{"compound": "Hf3MoC4", "space_group": "Cmmm", "method": "DFT-LDA", "E_form [eV atom⁻¹]": -0.78}